First-principles data

DFT-r2SCAN predicts that the (010) surface plane of orthorhombic Sn4Cu4La3 [Immm, no. 71] has a surface energy γ of 1.03 J m-2. r²SCAN+rVV10 gives PdPS [Pbcn] a calculated band-gap energy of 1.03 eV. Experiment gives it an optical gap of 1.38 eV (single crystal, 298 K, optical transmission). r²SCAN+rVV10 predicts that monoclinic MnTb18Pb8I18 [Cm, no. 8] has a shear elastic modulus of 12 GPa and a modulus of elasticity of 31 GPa. DFT-r2SCAN gives hexagonal AlSc9 [P-6m2, no. 187] a K_0 of 59 GPa. HSE06, as a correction to r²SCAN+rVV10 gives the (10-10) surface plane of rhombohedral NiKP3O9 [R3, no. 146] an IP (HSE06) of 9.59 eV. DFT-HSE06 gives Rb2MgSnO4 [I-4] a calculated smallest valence-to-conduction band separation at the same k-point of 4.36 eV and a calculated band gap in the presence of spin-orbit coupling of 4.35 eV. DFT-r2SCAN gives the (111) surface plane of cubic BiCs3S3 [P2_13, no. 198] a surface energy γ of 0.22 J m-2. DFT-r2SCAN predicts that tetragonal CuPt8Cr2Mg [P4/mmm, no. 123] has a total magnetic moment per atom of 0.00 μB/atom. SCAN predicts that yttrium monoaluminate perovskite has a total magnetic moment per atom of 0.00 μB/atom. GLLB-SC predicts that stannite copper cadmium germanium selenide has a calculated E_g,dir − E_g (GLLB-SC) of 0.00 eV. DFT-r2SCAN predicts that orthorhombic Sn4Pd8La8H [Amm2, no. 38] has a total magnetic moment per atom of 0.00 μB/atom. r²SCAN+rVV10 predicts that the (100) surface plane of cubic Al2Ir4Ta3Sb3 [P-43m, no. 215] has a surface energy γ of 2.40 J m-2. r²SCAN+rVV10 gives trigonal Na8HfS6O24 [P-3, no. 147] a V/N of 13.8 Å^3/atom. DFT-HSE06 predicts that Bi3SbO8 [P-1] has a calculated band-gap energy of 2.85 eV. DFT-r2SCAN predicts that monoclinic HgNa2GeO4 [Pc, no. 7] has a shear elastic modulus of 19 GPa and a modulus of elasticity of 52 GPa. r²SCAN+U, scaled to measurement gives tetragonal PtMg2O4 [P4_122, no. 91] a r2SCAN+U-derived photon energy of Mn(II) emission of 2.09 eV. r²SCAN+rVV10 predicts that MgBe3Te4 [Pmn21] has a smallest principal value of the conduction-band effective mass tensor of 0.18 m_0, a heaviest principal electron mass of 1.16 m_0, an energy separation to the next conduction band at the CBM of 0.47 eV, a smallest vertical gap to the next band up among states near the conduction band edge of 0.03 eV, a magnitude of the exchange splitting of the conduction band edge of 0.00 eV and a hole effective mass in the lightest direction of 0.45 m_0. DFT-r2SCAN predicts that cubic neodymium(III) nitride [F-43m, no. 216] has a D_calc of 6.30 g/cm^3. Measurements on NdN (Fm-3m) find a density of 7.69 g/cm³. DFT-r2SCAN gives monoclinic Au2MgO4 [C2/c, no. 15] a D_calc of 9.60 g/cm^3, an E_hull (compound itself excluded from the hull) of -16 meV per atom and a cohesive energy of the solid of 3.78 eV/atom. Kwant, on bands from HSE06 with spin-orbit coupling predicts that Ag3TaTe3Se [R3m] (donors: 5, acceptors: 5, bias: 0.3) (remark: or more, for an indirect gap, without phonons) has a tunneling resistance-area product (RA) at zero bias of 5 log₁₀ of Ω cm². DFT-r2SCAN gives orthorhombic Al2Ti3Si4 [Amm2, no. 38] a ΔH_f of -0.53 eV/atom. DFT-r2SCAN gives monoclinic Al5Ti3 [C2/m, no. 12] a D_calc of 3.65 g/cm^3, an E_hull (compound itself excluded from the hull) of 32 meV per atom, a cohesive energy of the solid of 4.43 eV/atom and a D(E_F) of 0.54 per eV per atom. DFT-r2SCAN gives monoclinic MnCoSr2Si2O10 [P2_1, no. 4] an energy to create one oxygen vacancy on a crystal facet of 1.11 eV. r²SCAN+U gives cubic nickel diiodate [Pa-3, no. 205] a maximum local magnetic moment of 1.73 μB, a magnetization of 0.16 T and a FM stabilisation energy against the most favourable competing order of 2 meV per magnetic atom.